## Co21Ir2B6 (Fm-3m)
DFT (r2SCAN) results
remark: the crystal is unstable
energy released in the reaction with solid sulfur: 1.08 eV per S atom